Computed values

CrWB₄ in P6/mmm
functional: optB86b-vdW
electronic density of states near the Fermi level (within about 0.4 eV): 0.565 states/eV per atom
spin polarisation of the electronic states near the Fermi level: 26.33 %
largest single-site spin moment (m_max): 1.315 μB

SrMgPd2Zn in I-4m2
functional: HSE
electronic density of states near the Fermi level (within about 0.2 eV): 0.292 states/eV per atom

Zn₈SSe₂Te₅ in Pmm2
functional: PET-OMAD-S+D3(BJ) (machine-learned potential)
lowest zone-center optical phonon frequency (negative if imaginary): 30.29 cm-1

C₁₂H₉NOS₂ in P2₁/c, external pressure of 2 GPa
functional: r2SCAN+D3(BJ)
remark: without LO-TO splitting
highest Γ-point phonon frequency: 3305 cm-1

CaCu₂SiSe₃Te in Ama2
functional: PET-MAD-S 1.6 (machine-learned potential)
ΔEf: -0.72 eV/atom

Ta3Ti5 in R32
functional: r²SCAN
ρ: 9.219 g cm⁻³
average nearest-neighbor distance: 2.680 angstrom
unit-cell edge length a: 7.567 angstrom
cell length c: 8.524 angstrom
d_avg (Ti site to first-shell neighbours): 3.002 angstrom

CsUCuSe₃ in Cmcm, +1.5% biaxial (100) strain at constant perpendicular cell length
functional: HSE
net spin moment: 0.33 μ_B/atom

RuIr2Ge in Fm-3m
functional: WC
ΔEf: 0.38 eV/atom

Sc₅FePd₄ in P4/mmm
functional: SevenNet-l3i5 (machine-learned potential)
remark: without LO-TO splitting
highest Γ-point phonon frequency: 267 cm-1

MgZn₂S₃ in C222₁
functional: r²SCAN
remark: doubtful: it includes the strain energy of another functional's geometry
total-energy difference E − E(ordered I4̄m2): -0.704 meV/atom

Be₄MgTe₅ in I4̄m2
functional: r²SCAN
atomic volume: 24.7 Å^3/atom

Nb₂MoWS₆Se₂ in P1, biaxially strained by -3% in the (001) plane
functional: r2SCAN+D3(BJ)
average in-plane stress (tensile positive): -4.842 GPa